Simulation summary

MoFe4 (space group I4/m) by OFR2 => density of states within about 0.4 eV of the Fermi energy 0.689 states/eV per atom, DOS spin polarization near EF 9.52 %, maximum site-projected spin moment 2.233 μB
τ-MnAl (space group P4/mmm), Fe_Mn center, 1 in 16 by r2SCAN+rVV10 => density of states within about 0.4 eV of the Fermi energy 0.507 states/eV per atom, DOS spin polarization near EF -37.93 %, maximum site-projected spin moment 2.929 μB
HfTi2N (space group Cmmm), Si substituting for Ti, 1 in 18 by WC => density of states within about 0.4 eV of the Fermi energy 0.590 states/eV per atom
Zr5Ti5Ge6 (space group Amm2), As substituting for Ge (site 1 of 4), 1 in 12 by HSE => density of states within about 0.4 eV of the Fermi energy 0.419 states/eV per atom
TiPd2Zn3 (space group P4mm), neutral V_Pd center (next to 4 Pd, 1 Ti and 9 Zn), 24-atom cell by GGA-PBEsol => density of states within about 0.4 eV of the Fermi energy 0.588 states/eV per atom, DOS spin polarization near EF 3.94 %, total magnetization of the cell 1.889 μB, maximum site-projected spin moment 0.593 μB
Y3Zr2N4 (space group P-3m1), Sn substituting for Zr, 1 in 8 by HSE => density of states within about 0.4 eV of the Fermi energy 0.294 states/eV per atom
YAu2GaAl (space group P4/nmm), neutral Y vacancy, 30-atom cell by HSEsol => density of states within about 0.4 eV of the Fermi energy 0.363 states/eV per atom
Sc2Fe3Si (space group P63/mmc) by HSE => density of states within about 0.4 eV of the Fermi energy 0.372 states/eV per atom, DOS spin polarization near EF -48.69 %, maximum site-projected spin moment 2.762 μB
Zr3Cr8Al (space group P3m1), W_Zr center (next to 12 Cr and 4 Zr), 1 in 9 by GGA-PBEsol => density of states within about 0.4 eV of the Fermi energy 0.967 states/eV per atom
Ca2NbNi3As4 (space group P-4m2), neutral Ni vacancy (4-fold site), 30-atom cell by HISS => density of states within about 0.4 eV of the Fermi energy 0.345 states/eV per atom
WAl12 (space group Im-3), Ir_W center, 1 in 4 by HSE (remark: doubtful) => density of states within about 0.4 eV of the Fermi energy 0.236 states/eV per atom
cubic Laves phase TiCo2 by r²SCAN => density of states within about 0.4 eV of the Fermi energy 1.300 states/eV per atom
CaIrB (space group C2/m) by GGA-PBEsol => density of states within about 0.4 eV of the Fermi energy 0.288 states/eV per atom, Hill-averaged shear modulus GH 24.39 GPa, modulus of elasticity (Hill average) 67.82 GPa, Poisson's ratio (Voigt–Reuss–Hill average) 0.390, polycrystalline longitudinal elastic wave velocity vl 4.213 km/s, polycrystalline shear wave velocity 1.787 km/s
ZrTi2PdSi4 (space group Pm), Ge_Si center (next to 2 Pd, 2 Si and 4 Ti), 6.25% Ge by DFT-LDA => density of states within about 0.4 eV of the Fermi energy 0.516 states/eV per atom
HfTe2 (space group P6_3mc), neutral Te_i center, 24-atom cell by r2SCAN+rVV10 => density of states within about 0.4 eV of the Fermi energy 0.360 states/eV per atom
NiCu2Sn4 (space group C2/m) by r²SCAN => density of states within about 0.4 eV of the Fermi energy 0.369 states/eV per atom